According to DFT (r2SCAN), diffusion of the pair of substitutional Cl and a vacancy on Si sites along the (103)[010] symmetric tilt grain boundary in C11b MoSi2 (remark: not checked against measurements) has a segregation energy relative to the same defect in bulk MoSi2 (negative = favourable) of -1.44 eV.